Computed values

According to r2SCAN, CaGe(PO4)2 [C2/m] has a hole mass (at 15° from [10−1]) of 1.3 m_e, a hole mass (along b) of 1.4 m_e and a hole mass (at 9° from [101]) of 22 m_e.

According to r2SCAN, scandium silver carbide (Sc6AgC4) [Cmcm] has an electrons per atom (filled shells, Sc 3d) of 1.7, an electrons per atom (filled shells, Ag 4d) of 9.8, a band centre from the Fermi level (filled shells, Ag 4d) of -5.58 eV, an electrons per atom (filled shells, C 2p) of 3.5 and a band centre from the Fermi level (filled shells, C 2p) of -1.60 eV.

According to r2SCAN, rhodium fluoride (RhF3) [Pnma] has an energy above hull of 16 meV/atom, a cohesive energy of 3.81 eV/atom and a density of 5.49 g/cm³.

According to HSE06, Co2ScSbO6 [R3] has a sizes of the largest moments within atomic spheres (Co) of 2.59 μB.

At the r2SCAN level, LaTiIr2Al intermetallic [I-4m2] shows a formation energy of -0.9 eV/atom.

According to r2SCAN, hafnium indium carbide (Hf4InC3) [P6_3/mmc] has a states at the Fermi level of 0.19 per eV per atom.

According to r2SCAN, Zr5Ge2Te [I4/mcm] has a shear modulus of 80.0 GPa, a Young's modulus of 199 GPa, a Poisson ratio of 0.24, a density of 7.38 g/cm³, a hydrostatic bulk modulus of 128 GPa and a universal anisotropy index of 0.04.

According to r2SCAN, Fe5Co3 intermetallic [Pmmm] has a permittivity at 633 nm (ε1) of -0.33 and a permittivity at 633 nm (ε2) of 20.

According to r2SCAN+U+rVV10, cesium potassium manganese chloride (CsKMnCl4) [P2_1/m] has a volume of 30 Å³/atom.

At the r2SCAN level, zirconium tantalum carbide (ZrTa2C2) [Immm] shows a field gradient Vzz (Zr) of 12.2 ×10²¹ V/m², a field gradient's asymmetry (Zr) of 0.09, a quadrupole coupling size (Zr) of 51.8 MHz, a highest NQR line (Zr) of 15.5 MHz, a field gradient Vzz (Ta) of -31.5 ×10²¹ V/m² and a field gradient's asymmetry (Ta) of 0.39.

At the r2SCAN+rVV10 level, RbBaPS4 [Pnma] shows a calculated band gap of 2.5 eV.

At the r2SCAN level, the Mössbauer signal from 121Sb nuclei in YSbO4 [P2_1/c] shows an isomer shift against InSb (Sb) of 8.21 mm/s, a quadrupole coupling (Sb) of -2.67 mm/s, a field gradient Vzz (Sb) of 6.09 ×10²¹ V/m² and a field gradient's asymmetry (Sb) of 0.40.

According to r2SCAN+U, magnesium manganese vanadium oxide (MgMnV2O6) [Cm] has a formation energy of -2.5 eV/atom.

According to r2SCAN+rVV10 shifted to the HSE06 gap, barium tin sulfide (BaSn2S5) [Pccn] has a refractive index at 589 nm (along a) of 2.74, a refractive index at 589 nm (along b) of 2.77 and a refractive index at 589 nm (along c) of 2.65.

According to r2SCAN, TiRh4Zn2In intermetallic [P4/mmm] has a field gradient Vzz (In) of 0.13 ×10²¹ V/m², a field gradient's asymmetry (In) of 0.00, a quadrupole coupling size (In) of 2.50 MHz and a highest NQR line (In) of 0.417 MHz.

At the r2SCAN level, Pd2Pt3Cu4 intermetallic [C2/m] shows an electrons per atom (filled shells, Pd 4d) of 9.4, a band centre from the Fermi level (filled shells, Pd 4d) of -2.77 eV, an electrons per atom (filled shells, Pt 5d) of 9.1, a band centre from the Fermi level (filled shells, Pt 5d) of -3.04 eV, an electrons per atom (filled shells, Cu 3d) of 9.7 and a band centre from the Fermi level (filled shells, Cu 3d) of -2.26 eV.